Computed values

When tetragonal AlRh2Ta (P4/mmm) is calculated with PBEsol+DMFT, the calculated E_gap is 0.00 eV. When rhombohedral CrRu2TaN4 (R3m) is calculated with PBEsol, the net magnetization is 0.36 μ_B/atom. We ran PBEsol on rhombohedral SnMgPb2S4 (R-3m) and found that its shear modulus (VRH average) is 32.13 GPa, its polycrystalline Young's modulus (Hill) is 82.50 GPa, its elastic constant C11 is 98.31 GPa, its elastic constant C12 is 39.57 GPa, its elastic constant C13 is 49.57 GPa and its elastic constant C33 is 99.63 GPa. We ran HSE06 on monoclinic Ca5P8 (C2/m) (+1% (001) biaxial strain) and found that its longest P–X distance (X = first-shell neighbor) is 2.288 Å and its strain component in the direction normal to (001) is -0.512 %. We ran SCAN+rVV10 on Fe2P-type Pt2Ge (P-62m) and found that its electronic density of states near the Fermi level (within about 0.2 eV) is 0.206 states/eV per atom. We ran HSE12 on orthorhombic CdV4O10 (Amm2) (+0.75% strain applied along the [001] axis) and found that its largest local magnetic moment (spin contribution) is 0.786 Bohr magnetons. We ran r2SCAN on Ba4PtP (P2/m) and found that its volume is 48.6 Å³/atom. We ran TM on trigonal HgSbAs (P3m1) and found that its electronic density of states near the Fermi level (within about 0.2 eV) is 0.301 states/eV per atom. When rhombohedral SnCdBr6 (R-3) is calculated with r2SCAN, the ΔHf is -0.93 eV/atom. We ran r²SCAN-L on tetragonal Zn3CdO4 (P-4m2) and found that its volume is 13.0 Å³/atom. We ran HSE06 on CuIn2Bi (R3m) and found that its electronic density of states near the Fermi level (within about 0.2 eV) is 0.370 states/eV per atom and its Fermi-surface average of vF is 10.46 10⁵ m/s. When tetragonal CrMo2NbN2 (P4mm) (+1% (001) biaxial strain) is calculated with r2SCAN (remark: doubtful), the electronic density of states near the Fermi level (within about 0.2 eV) is 0.450 states/eV per atom, the spin polarization near the Fermi level is 18.17 %, the largest local magnetic moment (spin contribution) is 2.820 Bohr magnetons, the strain energy per atom is 3.131 meV/atom and the mean biaxial stress (tension positive) is 4.350 GPa. When hexagonal Hf3C2Sb (P6_3/mmc) is calculated with AM05, the electronic density of states near the Fermi level (within about 0.4 eV) is 0.330 states/eV per atom. When Lu3MoO (R-3c) is calculated with PET-OMat-S (machine-learned potential), the volume is 20.3 Å³/atom. We ran r2SCAN on tetragonal MnTbSb2 (P4/nmm) (+1.2% (001) biaxial strain) and found that its net magnetization is 1.54 μ_B/atom. We ran PBEsol on tetragonal Ga3CoMn2 (P4/mmm) and found that its net magnetization is 0.00 μ_B/atom.